With VASP (PBEsol, Makov-Payne), we obtain for three-coordinated O vacancy next to the Sn dopant in HfO<sub>2</sub> (Δμ(O) = −3 eV) a thermal trap depth (1st electron) of 1.80 eV, a first-electron lattice relaxation energy E<sub>rel</sub> of 1.35 eV, a defect correlation energy U of -0.512 eV and a binding energy of 0.393 eV.